Calculated properties

Task: estimate the PET-OMAD-S (machine-learned potential) result for Pd substituting for Au (site 2 of 5) in Au14ZnIn (P4/mmm) (1 in 28).
Answer: ΔE$_{sub}$ -0.25 eV

Q: What does r2SCAN give for Sc substituting for Ba (12-fold site) in Ba3SrNb2O9 (P-3m1) (1 in 9) (remark: doubtful: the cell's symmetry or starting geometry may have kept it from a lower structure)?
A: The ΔE$_{sub}$ is 2.56 eV.

Q: What does r2SCAN give for the (10-10) surface plane of ZnSc$_{3}$N (R-3c) (7.1 Å thick film)?
A: The avg. NN distance r$_{NN}$ is 2.215 Å, the film thickness (nucleus to nucleus) is 6.552 Å and the minimum distance between any two atoms is 1.949 Å.

Q: What does r2SCAN give for the (10-11) surface plane of Pt$_{4}$Co (R-3m) (7.1 Å thick film)?
A: The E$_{surf}$ is 2.01 J m⁻².

Q: What does r2SCAN give for Si substituting for Ge in BaIn4Ge2 (P42/mnm) (1 in 8)?
A: The ΔE$_{sub}$ is 0.45 eV.

Q: What does LDA give for AlCr$_{3}$ZnMnSe$_{8}$ (R3m)?
A: The magnetic moment is 1.00 μB/atom.

Task: estimate the r2SCAN result for Sn$_{4}$Zn$_{3}$AgCa$_{2}$ (C222).
Answer: mean density of states in a window of roughly ±0.4 eV centred on E$_{F}$ 0.232 states/eV per atom

Task: estimate the rigid-ion Morse (force field) result for ordered Sn$_{0.75}$Si$_{0.25}$O$_{2}$ (P-4m2).
Answer: volume 25.6 Å^3/atom